formula; space group; functional; net magnetic moment μ [μB/atom]
VF3; Pm-3m; r2SCAN; 0.50
YbCuSb; P63/mmc; r2SCAN; 0.00
Y₃Bi₅Se₅S₇; Pm, No. 6; r²SCAN+rVV10; 0.00
TlScThF₈; Amm2, No. 38; r²SCAN+rVV10; 0.00
SrGaSnH; P3m1, No. 156; PBE; 0.00
Ca2Rh2Sb; C2/c; r2SCAN; 0.00
rock-salt potassium bromide; -; r²SCAN+rVV10; 0.00
CoTaO₄; I4₁md, No. 109; PBE; 0.00
CaGeN2; Pna21; r2SCAN; 0.00
CoICl; Pna2₁, No. 33; r²SCAN+U; 0.00
Li₆Ba₁₀W₅O₂₈; I-4, No. 82; HSE06; 0.00
Li3Fe3GeAs2; P-62m; r2SCAN; 0.00
Ba2Sc2O5; P4/nmm; r2SCAN; 0.00
Rb2NaGdF6; Fm-3m; PBE; 0.70
Cs₂PbBrF₅; I4mm, No. 107; r²SCAN+rVV10; 0.00
Li₂Gd₂InSn; P-6m2, No. 187; r2SCAN; 2.53